Computed values

ordered CaSn0.5Ge0.5Te2 (P2/m, no. 10) by DFT-PBEsol => heat of formation -0.86 eV per atom
CaInSnH (P3m1, no. 156) by PET-MAD-S 1.6 (machine-learned potential) => bulk elastic modulus 39 GPa
Ti2InN (R3m), on the lattice of Hf2InN by LAK => electronic density of states near the Fermi level (within about 0.2 eV) 0.603 states/eV per atom, Fermi velocity averaged over the Fermi surface 2.903 10⁵ m/s
YAgSe2 (P-3m1) by LDA (VWN) => electron effective mass 0.42 mₑ
CsCl-type cobalt monosilicide, (001) plane strained biaxially by -1.5% by DFT-r2SCAN (remark: doubtful) => mean biaxial stress (tension positive) -3.519 GPa
MgCd2SeTe2 (P3m1, no. 156) by DFT-PBEsol => bulk elastic modulus 42 GPa
Hf5TiS6 (P-62m, no. 189), (0001) plane strained biaxially by +2% by r2SCAN-L => electronic density of states near the Fermi level (within about 0.4 eV) 0.149 states/eV per atom, E(ε) − E(0) 10.19 meV atom⁻¹, mean biaxial stress (tension positive) 5.138 GPa
Sn4SSe3 (R-3m), -1.2% uniaxial strain along [1-100] by LC-ωPBE+SOC (remark: doubtful: the cells may be in different spin or electronic states, so their differences needn't come from the stated change) => cell volume per atom 26.3 Å3/atom
ordered Pb2GeSe0.5Te2.5 (P3m1, no. 156), cell parameters taken from Pb4Sn2SeTe5 by DFT-HSE06 => calculated smallest direct gap 1.147 eV
ZnPd3 (I4/mmm, no. 139) by r2SCAN+SOC => electronic density of states near the Fermi level (within about 0.2 eV) 0.695 states/eV per atom, Fermi velocity averaged over the Fermi surface 2.934 10⁵ m/s
mercury sulfide (HgS) (P4_2/mnm, no. 136) by DFT-PBEsol => heat of formation -0.15 eV per atom [experiment: HgS (phase not stated): formation enthalpy = -58.2 kJ/mol (298 K)]
In7NAs6 (R3) by DFT-r2SCAN => heat of formation -0.30 eV per atom
HfIr2Ga (I4/mmm, no. 139), (001) plane strained biaxially by -0.8% by HSE03+SOC => electronic density of states near the Fermi level (within about 0.2 eV) 0.203 states/eV per atom, Fermi velocity averaged over the Fermi surface 9.522 10⁵ m/s, E(ε) − E(0) 2.080 meV atom⁻¹, mean biaxial stress (tension positive) -2.756 GPa
Mg4IrCuIn2 (P-6m2, no. 187) by DFT-HSE06 => cell volume per atom 19.5 Å3/atom
CoIn4 (Ccce, no. 68), cell parameters taken from CoSn4 by TM (remark: doubtful) => total magnetic moment per atom 0.09 Bohr magnetons per atom
Pb3SO4I2 (Amm2, no. 38) by DFT-r2SCAN => electron effective mass 0.53 mₑ
CaPb2Br5Cl (Cm, no. 8) by DFT-PBEsol => static k value 12.7
Ca2TiPbO6 (Fm-3m, no. 225) by rSCAN => heat of formation -2.55 eV per atom
Mg7S3SeTe3 (R3m, no. 160) by DFT-HSE06 => calculated E_gap 2.20 eV
ordered Ba0.25Ca0.75Sn2 (R32, no. 155) by DFT-PBEsol (remark: without LO-TO splitting) => ω_max(Γ) 182 cm-1
Ge5Sn (P3m1, no. 156) by rMGGAC (remark: doubtful: the run may have ended in a false, metastable or unconverged electronic or spin state) => calculated E_gap 0.39 eV
ordered MgSnSe1.5Te0.5 (Cm, no. 8) by DFT-HSE06 => calculated E_gap 0.74 eV
ordered Hf0.5Zr0.5RuSb (P-4m2, no. 115), uniaxial strain ∥ [110]: +2.4%, transverse dimensions constant by HSEsol => electronic density of states near the Fermi level (within about 0.2 eV) 1.015 states/eV per atom, E(ε) − E(0) 8.442 meV atom⁻¹, σ_uniaxial (tensile > 0) 5.500 GPa
SrMg2Sb2 (P-3m1, no. 164) by DFT-PBEsol => orientation-averaged phonon thermal conductivity at 300 K 6.680 W/m-K, κL (⊥ c, 300 K) 6.730 W/m-K, c-axis component of the lattice thermal conductivity tensor at 300 K 6.581 W/m-K, orientation-averaged phonon thermal conductivity at 300 K for isotopically pure material 6.787 W/m-K